| crystal | symmetry | theory | result |
|---|---|---|---|
| Tl7Se8 | Fm-3m | DFT-r2SCAN | enthalpy of formation -0.28 eV/atom |
| KSbP2Se6 | P21 | r2SCAN+rVV10 | enthalpy of formation -0.44 eV/atom |
| ScMo2B6 | C2/m | DFT-PBEsol | magnetic moment 0.00 Bohr magnetons per atom |
| BaThN2 | R-3m | DFT-r2SCAN | computed Eg 0.30 eV |